We ran HSE06 + SOC on a Si/Si0.90625Sn0.09375 heterostructure on a (001) Si0.90625Sn0.09375 substrate and found that its electron barrier from the first layer into the second is 0.194 eV, its hole barrier from the first layer into the second is -0.152 eV and its calculated first layer's gap is 0.811 eV.

When the tetragonal Si3Ge(112) [diamond structure (110)]/half-Heusler YPtSb(110) heterointerface, lattice match 2 is calculated with r²SCAN+rVV10 with HSE06 band edges, the valence offset (film less substrate) is -0.223 eV and the conduction offset (film less substrate) is -0.0408 eV.

When the cubic CdTe(110)/orthorhombic BaMgF4(010) heterointerface is calculated with r²SCAN+rVV10 with HSE06 band edges, the valence offset (film less substrate) is 4.78 eV and the conduction offset (film less substrate) is -3.39 eV.

We ran r²SCAN+rVV10 on the hexagonal WN(10-10)/tetragonal SnO2(110) interface and found that its shortest distance across is 1.96 Å and its interface dipole is -0.840 eV.

When a-Ta0.9La0.1O2.4/4H-SiC is calculated with r²SCAN (remark: a learned potential made the glass), the insulator density is 7.07 g/cm³ and the insulator's optical permittivity is 4.07.

We ran HSE06 + SOC on an In0.75Al0.25As0.3125P0.125Sb0.5625/Zn0.3125Mg0.6875Te heterostructure on a (110) MgSe0.1875Te0.8125 substrate (remark: this method failed a lab check: barrier for electrons) and found that its electron barrier from the first layer into the second is 1.27 eV.

We ran r²SCAN+rVV10 with HSE06 band edges on Pnma PtSi(011) on P63mc CdS(10-10) (remark: this method failed a lab check: a barrier's change between two metals on one substrate) and found that its electron barrier is -0.168 eV and its hole barrier is 2.36 eV.

We ran r²SCAN+rVV10 with HSE06 band edges on the rhombohedral KErS2(10-14)/tetragonal BaTiO3(210) heterointerface (remark: 4f levels left out) and found that its valence offset (film less substrate) is 0.844 eV and its conduction offset (film less substrate) is 0.759 eV.

We ran r²SCAN+rVV10 with HSE06 band edges on the cubic ScPtSb(110)/monoclinic Cu2SiS3(010) heterointerface and found that its valence offset (film less substrate) is 1.06 eV and its conduction offset (film less substrate) is -0.673 eV.

We ran r²SCAN+rVV10 with HSE06 band edges on the tetragonal NaMgAs(001)/trigonal Te(10-10) heterointerface, lattice match 2 and found that its valence offset (film less substrate) is 0.210 eV and its conduction offset (film less substrate) is 1.55 eV.

We ran r²SCAN+rVV10 on the cubic PdCu3(111)/hexagonal BeO(10-10) interface (remark: this method failed a lab check: work of separation) and found that its work of separation is 1.20 J/m².

We ran HSE06 with r²SCAN's spin-orbit shift on the InOBr/ZrSeS vdW heterojunction and found that its calculated lower sheet's gap is 1.38 eV and its calculated upper sheet's gap is 3.65 eV.